{"compound": "triclinic C26H28CoN6O8", "space_group": "P-1", "method": "r²SCAN+rVV10 shifted to the HSE06 gap", "refractive index at 589 nm in a direction 27° from the b axis": 1.59, "n(589 nm) at 35° from the a axis": 1.77, "refractive index at 589 nm at 35° to the c axis": 1.92}
{"compound": "orthorhombic PbTl2Br4", "space_group": "Pbam", "method": "r²SCAN shifted to the HSE06 gap with spin–orbit coupling", "refractive index along the a axis at 589 nm": 2.42, "refractive index along the b axis at 589 nm": 2.33, "c-axis refractive index at 589 nm": 2.40}
{"compound": "monoclinic PSe", "space_group": "C2/m", "method": "r²SCAN+rVV10 shifted to the HSE06 gap", "c-axis refractive index at 589 nm": 2.49, "refractive index along a* (λ = 589 nm)": 3.01, "refractive index along the b axis at 589 nm": 3.26}
{"compound": "orthorhombic Y3NS3", "space_group": "Pnma", "method": "r²SCAN shifted to the HSE06 gap", "refractive index along the a axis at 589 nm": 2.64, "refractive index along the b axis at 589 nm": 2.63, "c-axis refractive index at 589 nm": 2.63}